Computed values

ordered Ta0.5Nb0.5C (I41/amd, no. 141), (001) facet, film thickness 8.9 Å by DFT-PBEsol -> N(E) within ~0.2 eV of E_F 0.379 states/eV per atom
Ga7N2P2As3 (P1, no. 1), neutral N-on-P antisite defect (N_P) (site 1 of 2), vs. pure elements, 28 atoms/cell by SevenNet-0 (machine-learned potential) -> formation energy E_f 1.21 eV
InNi2Np2 (P4/mbm, no. 127) by DFT-PBEsol (remark: not the ground state) -> lattice constant a 7.023 angstrom, cell parameter along the c axis 3.727 angstrom, density 12.76 g/cm³, average nearest-neighbor distance ⟨d_NN⟩ 2.723 angstrom, smallest interatomic separation 2.673 angstrom
GeSi7 (Pmn21), neutral Si interstitial, 32-atom cell, Si-rich by rev-vdW-DF2 (remark: doubtful: it includes the strain energy of another functional's geometry) -> formation energy E_f 3.67 eV
RuIr2Co (P4/mmm) by MACE-MPA-0 (machine-learned potential) -> bulk modulus B 322 GPa
Mg14GaSn (P4/mmm), neutral Ga interstitial, 32-atom cell by r²SCAN-L -> N(E) within ~0.4 eV of E_F 0.389 states/eV per atom
ZnCs2P2Se6 (P-1, no. 2), Cl-for-Se substitution (Cl_Se) (site 1 of 6), on 1 of 24 sublattice sites by N12 (remark: doubtful: it includes the strain energy of another functional's geometry) -> substitution energy -0.15 eV
Mg2SeTe (P4/mmm), (110) surface, 11.4 Å film by DFT-HSE06 -> CBM depth below vacuum 3.81 eV
ordered TaTi3Si2.5Ge1.5 (Pm, no. 6), Nb-for-Ta substitution (Nb_Ta) (next to 3 Ge, 5 Si, 2 Ta and 2 Ti), on 1 of 4 sublattice sites by r²SCAN+SOC -> N(E) within ~0.4 eV of E_F 0.545 states/eV per atom
HgCN2 (P21/c), Cu substituting for Hg, 1 in 8 by r²SCAN0 -> calculated occupied-unoccupied gap 3.354 eV, total magnetization of the cell 1 μ_B, largest atomic spin magnetic moment 0.737 μ_B
BiSnAu (F-43m, no. 216) by r²SCAN+SOC -> N(E) within ~0.4 eV of E_F 0.392 states/eV per atom
PdAl (P213), Mo substituting for Al, 1 in 16 by DFT-PBEsol -> N(E) within ~0.4 eV of E_F 0.313 states/eV per atom
SnAl2I2Br4 (P1, no. 1) by Hartree-Fock (remark: doubtful: it includes the strain energy of another functional's geometry) -> ΔE_mix vs. R3 Al2SnI6 and R3 Al2SnBr6 -7.657 meV per atom
PtTi3 (Pm-3n, no. 223) by GAM -> N(E) within ~0.4 eV of E_F 1.310 states/eV per atom
LaIrZn, (11-20) film, about 11 Å thick by N12 -> work function Φ 3.05 eV
silicon monotelluride (SiTe), Al-for-Si substitution (Al_Si) in a sheet, on 1 of 18 sublattice sites by r²SCAN+D3(BJ)-ATM (remark: doubtful) -> substitution energy -0.65 eV
CsLiMgS2 (I-4m2), (100) surface, 6.2 Å film by DFT-PBEsol -> CBM depth below vacuum 2.80 eV
La3SbO7 (Cmcm, no. 63), neutral H interstitial (H_i), simulation box of 44 atoms by DFT-HSE06 -> calculated largest energy gap near the Fermi level 2.693 eV, calculated occupied-unoccupied gap 1.219 eV, total magnetization of the cell 1 μ_B, largest atomic spin magnetic moment 0.170 μ_B
AlCoFe2 (F-43m, no. 216), (110) facet, film thickness 8.0 Å by DFT-r2SCAN -> total magnetic moment per atom 1.68 μ_B/atom
Ni2Ti (P63/mmc, no. 194), Al-for-Ni substitution (Al_Ni) (site 1 of 2), on 1 of 24 sublattice sites by SOGGA -> substitution energy -0.74 eV
Ge3Si (C2), Ga substituting for Si (next to 3 Ge and 1 Si), 1 in 6 by optB88-vdW -> calculated largest energy gap near the Fermi level 0.525 eV, calculated occupied-unoccupied gap 0.000 eV
CuMo5Nb6 (Immm, no. 71), (001) facet, film thickness 20.2 Å by DFT-r2SCAN -> surface energy per unit area 2.82 J m⁻²
GST-124 (GeSb2Te4) (R3m, no. 160), Mg-for-Ge substitution (Mg_Ge), 25% Mg substitution by DFT (LDA) -> calculated occupied-unoccupied gap 0.133 eV
Ga5InAs3Sb3 (Pm, no. 6), neutral In-on-As antisite defect (In_As) (site 3 of 3), simulation box of 24 atoms by DFT-PBEsol -> calculated occupied-unoccupied gap 0.000 eV
BaI2O6 (C2/c), La substituting for Ba, 1 in 4 by MACE-MPA-0+D3(BJ) (machine-learned potential) -> substitution energy -2.37 eV
Ag2H2F5 (Immm), (100) surface, 5.3 Å film by PET-OMAD-S (machine-learned potential) -> surface energy per unit area 0.34 J m⁻²
AgAu2Pd5 (Pbam, no. 55), Li-for-Ag substitution (Li_Ag), on 1 of 4 sublattice sites by DFT-r2SCAN -> substitution energy -1.00 eV
Mg2InAsN4 (Pmn21) by DFT-PBEsol -> average high-frequency dielectric constant 5.490, long-wavelength index of refraction (isotropic average) 2.343
In6Ti5Hf (Immm, no. 71) by DFT-HSE06 -> N(E) within ~0.4 eV of E_F 0.515 states/eV per atom
Zr2Ta2MoC5 (Cm), Sn substituting for Ta (site 1 of 2), 1 in 6 by DFT (LDA) -> N(E) within ~0.4 eV of E_F 0.334 states/eV per atom
GaBaF5 (C2/c, no. 15) by DFT (LDA) -> calculated energy band gap 5.55 eV
LiNaTe (P-62m, no. 189), Bi-for-Te substitution (Bi_Te) (next to 6 Li and 3 Na), on 1 of 9 sublattice sites by DFT-PBEsol (remark: doubtful) -> total magnetization of the cell 0.406 μ_B, largest atomic spin magnetic moment 0.108 μ_B